Calculated properties

α-quartz silicon(IV) oxide in P3221, Mg_{i} defect; r2SCAN, against HSE06's band edges; donor ionisation energy (E_C − E_D): 2.09 eV; acceptor ionisation energy (E_A − E_V): 7.45 eV; deepest defect level measured from the nearest band edge: 2.09 eV